We ran r2SCAN + T-matrix and Boltzmann transport on Ge on C's site in 4H-SiC (space group P63mc) (4H polytype, hexagonal (h) C site, neutral, averaged over directions) (remark: this method missed its lab check; rough, as it's largely extrapolated to long waves) and found that its lattice thermal conductivity at 300 K (1e21 defects/cm³) is 73.4 W/(m K).